Computed values

* CsRb3Na2O6 in Pmm2: MACE-MPA-0 (machine-learned potential) frequency of the highest optical mode at Γ in the computed cell 827.2 1/cm